GGA-PBEsol run on CdHg2STe2 (Cm, no. 8) finished: heat of formation = -0.24 eV atom⁻¹
PET-OMAD-S (machine-learned potential) run on BaGaBi (P3m1) finished: heat of formation = -0.59 eV atom⁻¹
GGA-PBEsol run on Pb2GeSn (Pmm2, no. 25) finished: heat of formation = 0.23 eV atom⁻¹
PET-OMat-S (machine-learned potential) run on BaCu2SiSe2Te2 (C2) finished: heat of formation = -0.60 eV atom⁻¹